DFT results

hydroxyl-covered m-ZrO2(-111) bearing 4.5 bridging OH/nm², ordered monolayer of the silanetriol C4H12O3Si (O-H* + R-Si(OH)3 → O-Si(OH)2R* + H2O, R = butyl), 2.25 molecules per nm², 1 per cell | rev-vdW-DF2 (remark: this kind of calculation missed its lab check; such tilts were far too large; the silanes aren't cross-linked; protons moved, so the layer isn't quite the equation's product; includes a rearrangement of the surface) | tilt of the tails from the surface normal: 74 degrees
bare Ir(111) surface, ordered monolayer of the alkyne C10H18 (R-C≡CH → RCC* + ½ H2, R = octyl), 3.93 molecules per nm², 1 per cell | rev-vdW-DF2 (remark: this kind of calculation missed its lab check; such tilts were far too large) | tilt of the tails from the surface normal: 47 degrees
bare Rh(111) surface, ordered monolayer of the phosphonic acid C18H39O3P (R-PO(OH)2 → RPO3* + H2, R = octadecyl), 4.02 molecules per nm², 1 per cell | rev-vdW-DF2 (remark: this kind of calculation missed its lab check; such tilts were far too large) | tilt of the tails from the surface normal: 45 degrees
bare Ni(111) surface, ordered monolayer of the phosphonic acid C12H27O3P (R-PO(OH)2 → RPO3* + H2, R = dodecyl), 3.21 molecules per nm², 1 per cell | rev-vdW-DF2 (remark: this kind of calculation missed its lab check; such tilts were far too large) | tilt of the tails from the surface normal: 56 degrees
bare tetragonal SrTiO3(001), TiO2-ended, ordered monolayer of the amine C18H39N (R-NH2 → RNH2*, R = octadecyl), 3.3 molecules per nm², 1 per cell | rev-vdW-DF2 (remark: this kind of calculation missed its lab check; such tilts were far too large) | tilt of the tails from the surface normal: 54 degrees
Ta-terminated (0001) face of θ-TaN, ordered monolayer of the thiol C12H26S (R-SH → RS* + ½ H2, R = dodecyl), 4.48 molecules per nm², 1 per cell | rev-vdW-DF2 (remark: this kind of calculation missed its lab check; such tilts were far too large) | tilt of the tails from the surface normal: 40 degrees